DFT results

crystal; space group; case; functional; remark; result
Ca4Cu3Al; Pmm2, #25; Ag on the Cu site (site 1 of 3), 1 in 12; r2SCAN meta-GGA; -; "lattice constant a 4.201 Å; cell length b 4.370 Å; unit-cell parameter c 10.92 Å; ⟨dNN⟩ (dopant site, 2-fold coordination) 2.636 Å; atomic volume change ΔΩ/Ω0 0.862 %"
Lu5Ge3C; P63/mcm; -; r2SCAN meta-GGA; -; "lattice constant a 8.233 Å; unit-cell parameter c 6.283 Å"
ZnGaAsS; R3m; -; r2SCAN meta-GGA; -; "lattice constant a 3.922 Å; unit-cell parameter c 19.16 Å"
TiPd2Zn; I4/mmm, #139; Zr on the Ti site, 1 in 8; r2SCAN meta-GGA; -; "lattice constant a 3.969 Å; unit-cell parameter c 7.477 Å; ⟨dNN⟩ (dopant site, 12-fold coordination) 2.799 Å; atomic volume change ΔΩ/Ω0 1.325 %"
Nb4VRu; P4/mmm, #123; Cu on the Ru site, 1 in 4; r2SCAN meta-GGA; -; "lattice constant a 3.208 Å; unit-cell parameter c 9.607 Å; ⟨dNN⟩ (dopant site, 8-fold coordination) 2.766 Å; atomic volume change ΔΩ/Ω0 0.011 %"
La4Au3Ag; Pm, #6; Hf on the La site (site 4 of 4), 1 in 16; r2SCAN meta-GGA; -; "lattice constant a 5.905 Å; cell length b 4.875 Å; unit-cell parameter c 7.586 Å; ⟨dNN⟩ (dopant site, 7-fold coordination) 2.967 Å; atomic volume change ΔΩ/Ω0 -2.052 %"
ordered Hf2In0.5Ga0.5N; P-6m2, #187; S on the N site, 1 in 8; r2SCAN meta-GGA; -; "lattice constant a 3.256 Å; unit-cell parameter c 14.34 Å; ⟨dNN⟩ (dopant site, 6-fold coordination) 2.407 Å; atomic volume change ΔΩ/Ω0 2.477 %"
Hf4Fe; -; (100) surface slab, about 12 Å thick; GGA-PBEsol; -; "lattice constant a 3.196 Å; cell length b 7.672 Å; nearest-neighbor distance averaged over all atoms 2.633 Å; vertical height h between the lowest and highest atoms 10.44 Å"
ordered Ga0.75Al0.25As0.25Sb0.75; P1, #1; -; r2SCAN meta-GGA; -; "lattice constant a 4.266 Å; cell length b 7.381 Å; unit-cell parameter c 7.392 Å"
SeO2; Pmc21, #26; Bi on the Se site (site 2 of 2), 1 in 8; rVV10; -; "lattice constant a 5.239 Å; cell length b 4.350 Å; unit-cell parameter c 8.039 Å; ⟨dNN⟩ (dopant site, 3-fold coordination) 2.234 Å; atomic volume change ΔΩ/Ω0 4.140 %"
wurtzite-derived Mg2PN3; -; Bi on the P site, 1 in 8; r2SCAN meta-GGA; -; "lattice constant a 9.819 Å; cell length b 5.669 Å; unit-cell parameter c 4.845 Å; ⟨dNN⟩ (dopant site, 4-fold coordination) 2.051 Å; atomic volume change ΔΩ/Ω0 4.241 %"
SrYZn2Ga2; P-3m1, #164; -; r2SCAN meta-GGA; -; "lattice constant a 4.463 Å; unit-cell parameter c 7.767 Å"
ZrSnS2Se2; P-1; Bi substituting for Sn, 1 in 4; r2SCAN+D3(BJ); -; "lattice constant a 3.748 Å; cell length b 6.613 Å; unit-cell parameter c 12.69 Å; ⟨dNN⟩ (dopant site, 6-fold coordination) 2.764 Å; atomic volume change ΔΩ/Ω0 1.377 %"
Ta7Cu6; R-3m, #166; -; r2SCAN meta-GGA; -; "lattice constant a 4.958 Å; unit-cell parameter c 27.29 Å"
K2NiBr5; P4/mmm, #123; Cl on the Br site (5-fold site), 1 in 20; r2SCAN meta-GGA; doubtful; "lattice constant a 7.120 Å; unit-cell parameter c 5.033 Å"
HfAuIn; P-6m2, #187; Mg on the In site, 1 in 12; r2SCAN meta-GGA; doubtful: the cells may differ in a second way, such as a distortion that only some of them made, so their differences needn't come from the stated change; "lattice constant a 4.650 Å; unit-cell parameter c 3.206 Å; ⟨dNN⟩ (dopant site, 3-fold coordination) 2.564 Å; atomic volume change ΔΩ/Ω0 0.404 %"
L12 TiPd3; Pm-3m; V substituting for Ti, 1 in 8; r2SCAN meta-GGA; -; "lattice constant a 3.893 Å; ⟨dNN⟩ (dopant site, 12-fold coordination) 2.766 Å; atomic volume change ΔΩ/Ω0 0.000 %"
TiV3C2P2; P3m1; Se substituting for P (next to 3 Ti and 3 V), 1 in 8; r2SCAN meta-GGA; -; "lattice constant a 3.108 Å; unit-cell parameter c 10.99 Å; ⟨dNN⟩ (dopant site, 6-fold coordination) 2.523 Å; atomic volume change ΔΩ/Ω0 1.034 %"
corundum-type In2O3; R-3c, #167; vanadium on the In site, 1 in 16; r2SCAN meta-GGA; -; "lattice constant a 5.483 Å; unit-cell parameter c 14.50 Å; ⟨dNN⟩ (dopant site, 6-fold coordination) 2.064 Å; atomic volume change ΔΩ/Ω0 -1.268 %"
SrNbNO2; P4mm, #99; C on the N site, 1 in 8; r2SCAN meta-GGA; -; "lattice constant a 3.951 Å; unit-cell parameter c 4.482 Å; average distance from the impurity site to its closest neighbour 1.863 Å; atomic volume change ΔΩ/Ω0 -0.356 %"
Sc5Co2As; Fmmm, #69; Pb on the As site, 1 in 4; r2SCAN meta-GGA; -; "lattice constant a 9.460 Å; cell length b 9.440 Å; unit-cell parameter c 13.66 Å; ⟨dNN⟩ (dopant site, 8-fold coordination) 3.040 Å; atomic volume change ΔΩ/Ω0 2.916 %"
ordered ZnIn0.5Al1.5O4; R-3m, #166; Cd on the In site, 1 in 4; r2SCAN meta-GGA; -; "lattice constant a 5.782 Å; unit-cell parameter c 14.84 Å; ⟨dNN⟩ (dopant site, 6-fold coordination) 2.170 Å; atomic volume change ΔΩ/Ω0 0.081 %"
kusachiite (Bi2CuO4); -; Pt on the Cu site, 1 in 4; r2SCAN meta-GGA; not the ground state; "lattice constant a 8.559 Å; unit-cell parameter c 5.859 Å; ⟨dNN⟩ (dopant site, 4-fold coordination) 2.014 Å; atomic volume change ΔΩ/Ω0 1.646 %"
Hf3Zr2Ge3; P63/mcm; In substituting for Ge, 1 in 12; r2SCAN meta-GGA; -; "lattice constant a 8.039 Å; unit-cell parameter c 5.588 Å; ⟨dNN⟩ (dopant site, 11-fold coordination) 2.995 Å; atomic volume change ΔΩ/Ω0 1.330 %"